Calculated properties

According to r2SCAN meta-GGA, BaAcF5 (space group C2/c) has an electron density of states mass of 0.56 m_e, an effective density of conduction states at 300 K of 1.1e+19 per cm³, a distance to the next conduction band of 0.78 eV, a hole mass of 3.1 m_e, a hole density of states mass of 4.0 m_e and an effective density of valence states at 300 K of 2e+20 per cm³. According to r2SCAN+rVV10, H1 Rb1 S3 (space group P21) has an electron density of states mass of 4.0 m_e, an effective density of conduction states at 300 K of 2e+20 per cm³, a distance to the next conduction band of 0.15 eV, a hole mass of 2.7 m_e, a hole density of states mass of 4.9 m_e and an effective density of valence states at 300 K of 2.7e+20 per cm³. At the r2SCAN+rVV10 level, C15H13Cl2N5Zn (space group C2/c) shows an electron density of states mass of 9.4 m_e, an effective density of conduction states at 300 K of 7.3e+20 per cm³, a distance to the next conduction band of 0.00 eV, a hole mass of 6.3 m_e, a hole density of states mass of 7.2 m_e and an effective density of valence states at 300 K of 4.9e+20 per cm³. According to r2SCAN+U, F3 O2 V2 (space group Cc) has an electron density of states mass of 12 m_e, an effective density of conduction states at 300 K of 9.9e+20 per cm³, a distance to the next conduction band of its spin of 0.09 eV, a hole mass of 7.9 m_e, a hole density of states mass of 12 m_e and an effective density of valence states at 300 K of 1e+21 per cm³. At the r2SCAN meta-GGA level, B1 Ba3 N3 (space group P4/mmm) shows an electron density of states mass of 0.53 m_e, an effective density of conduction states at 300 K of 9.6e+18 per cm³, a distance to the next conduction band of 0.79 eV, a hole mass of 0.83 m_e, a hole density of states mass of 2.3 m_e and an effective density of valence states at 300 K of 9e+19 per cm³. According to r2SCAN meta-GGA, Ag2TeSeS2 (space group Cc) has an electron density of states mass of 0.78 m_e, an effective density of conduction states at 300 K of 1.7e+19 per cm³, a distance to the next conduction band of 0.21 eV, a hole mass of 1.3 m_e, a hole density of states mass of 1.6 m_e and an effective density of valence states at 300 K of 4.9e+19 per cm³. According to r2SCAN+U, Ba2 Lu1 O6 U1 (space group Fm-3m) has an electron density of states mass of 13 m_e, an effective density of conduction states at 300 K of 1.2e+21 per cm³, a distance to the next conduction band of its spin of 0.00 eV, a hole density of states mass of 35 m_e, an effective density of valence states at 300 K of 5.2e+21 per cm³ and a distance to the next valence band of its spin of 1.09 eV. According to r2SCAN meta-GGA, Na2 O4 Sr1 Zn2 (space group C2/m) has an electron density of states mass of 0.41 m_e, an effective density of conduction states at 300 K of 6.5e+18 per cm³, a distance to the next conduction band of 3.26 eV, a hole mass of 3.2 m_e, a hole density of states mass of 4.7 m_e and an effective density of valence states at 300 K of 2.6e+20 per cm³.